CoRuGa₂ in P4/mmm; DFT-r2SCAN; ε_2 at 0.5 eV excluding the intraband (Drude) term: 54; ε_2 at 0.75 eV excluding the intraband (Drude) term: 34; ε_2 at 1 eV excluding the intraband (Drude) term: 22; ε_2 at 1.25 eV excluding the intraband (Drude) term: 21; ε_2 at 1.5 eV excluding the intraband (Drude) term: 21; ε_2 at 2 eV excluding the intraband (Drude) term: 19
pyrite-type PdSb₂; DFT-r2SCAN; ε_2 at 0.5 eV excluding the intraband (Drude) term: 30; ε_2 at 0.75 eV excluding the intraband (Drude) term: 37; ε_2 at 1 eV excluding the intraband (Drude) term: 28; ε_2 at 1.25 eV excluding the intraband (Drude) term: 54; ε_2 at 1.5 eV excluding the intraband (Drude) term: 42; ε_2 at 2 eV excluding the intraband (Drude) term: 38
3R-Nb₂CS₂; r²SCAN+rVV10; ε_2 at 0.5 eV excluding the intraband (Drude) term: 47; ε_2 at 0.75 eV excluding the intraband (Drude) term: 21; ε_2 at 1 eV excluding the intraband (Drude) term: 6.6; ε_2 at 1.25 eV excluding the intraband (Drude) term: 4.5; ε_2 at 1.5 eV excluding the intraband (Drude) term: 4.0; ε_2 at 2 eV excluding the intraband (Drude) term: 5.6
Tl₄Br₃F₂ in C2/m; r²SCAN+rVV10; ε_2 at 0.5 eV excluding the intraband (Drude) term: 13; ε_2 at 0.75 eV excluding the intraband (Drude) term: 7.2; ε_2 at 1 eV excluding the intraband (Drude) term: 4.7; ε_2 at 1.25 eV excluding the intraband (Drude) term: 2.4; ε_2 at 1.5 eV excluding the intraband (Drude) term: 0.79; ε_2 at 2 eV excluding the intraband (Drude) term: 2.3
Ca2YAu2 in P4/mbm; DFT-r2SCAN; ε_2 at 3 eV excluding the intraband (Drude) term: 3.7; ε_2 at 5 eV excluding the intraband (Drude) term: 4.6
BaAuGa2Sn in I4mm; DFT-r2SCAN; ε_2 at 0.5 eV excluding the intraband (Drude) term: 46; ε_2 at 0.75 eV excluding the intraband (Drude) term: 34; ε_2 at 1 eV excluding the intraband (Drude) term: 29; ε_2 at 1.25 eV excluding the intraband (Drude) term: 17; ε_2 at 1.5 eV excluding the intraband (Drude) term: 18; ε_2 at 2 eV excluding the intraband (Drude) term: 20
Hf₂PdCu₃Al₂ in P4̄m2; DFT-r2SCAN; ε_2 at 0.5 eV excluding the intraband (Drude) term: 38; ε_2 at 0.75 eV excluding the intraband (Drude) term: 25; ε_2 at 1 eV excluding the intraband (Drude) term: 26; ε_2 at 1.25 eV excluding the intraband (Drude) term: 24; ε_2 at 1.5 eV excluding the intraband (Drude) term: 23; ε_2 at 2 eV excluding the intraband (Drude) term: 15
V₅Ru₆Rh in Immm; DFT-r2SCAN; ε_2 at 0.5 eV excluding the intraband (Drude) term: 89; ε_2 at 0.75 eV excluding the intraband (Drude) term: 62; ε_2 at 1 eV excluding the intraband (Drude) term: 53; ε_2 at 1.25 eV excluding the intraband (Drude) term: 48; ε_2 at 1.5 eV excluding the intraband (Drude) term: 49; ε_2 at 2 eV excluding the intraband (Drude) term: 50
Y₂Pt₂In₃ in C2/m; DFT-r2SCAN; ε_2 at 0.5 eV excluding the intraband (Drude) term: 57; ε_2 at 0.75 eV excluding the intraband (Drude) term: 43; ε_2 at 1 eV excluding the intraband (Drude) term: 39; ε_2 at 1.25 eV excluding the intraband (Drude) term: 29; ε_2 at 1.5 eV excluding the intraband (Drude) term: 26; ε_2 at 2 eV excluding the intraband (Drude) term: 16
Ca₃AgIn in Cmcm; DFT-r2SCAN; ε_2 at 3 eV excluding the intraband (Drude) term: 5.5; ε_2 at 5 eV excluding the intraband (Drude) term: 3.7
CaScIn₂ in P4/mmm; DFT-r2SCAN; ε_2 at 0.5 eV excluding the intraband (Drude) term: 41; ε_2 at 0.75 eV excluding the intraband (Drude) term: 35; ε_2 at 1 eV excluding the intraband (Drude) term: 24; ε_2 at 1.25 eV excluding the intraband (Drude) term: 18; ε_2 at 1.5 eV excluding the intraband (Drude) term: 15; ε_2 at 2 eV excluding the intraband (Drude) term: 20
Y₃ScSn₂C in Immm; DFT-r2SCAN; ε_2 at 0.5 eV excluding the intraband (Drude) term: 20; ε_2 at 0.75 eV excluding the intraband (Drude) term: 22; ε_2 at 1 eV excluding the intraband (Drude) term: 18; ε_2 at 1.25 eV excluding the intraband (Drude) term: 16; ε_2 at 1.5 eV excluding the intraband (Drude) term: 16; ε_2 at 2 eV excluding the intraband (Drude) term: 21
WRh₈ in I4/mmm; DFT-r2SCAN; ε_2 at 3 eV excluding the intraband (Drude) term: 23; ε_2 at 5 eV excluding the intraband (Drude) term: 5.7
Co₇Ga in Fm3̄m; DFT-r2SCAN; ε_2 at 0.5 eV excluding the intraband (Drude) term: 151; ε_2 at 0.75 eV excluding the intraband (Drude) term: 81; ε_2 at 1 eV excluding the intraband (Drude) term: 51; ε_2 at 1.25 eV excluding the intraband (Drude) term: 32; ε_2 at 1.5 eV excluding the intraband (Drude) term: 27; ε_2 at 2 eV excluding the intraband (Drude) term: 18
CaMg₂Zn₆ in P6/mmm; DFT-r2SCAN; ε_2 at 3 eV excluding the intraband (Drude) term: 8.2; ε_2 at 5 eV excluding the intraband (Drude) term: 3.6
TiNiAl2 in P4/mmm; DFT-r2SCAN; ε_2 at 3 eV excluding the intraband (Drude) term: 14; ε_2 at 5 eV excluding the intraband (Drude) term: 8.9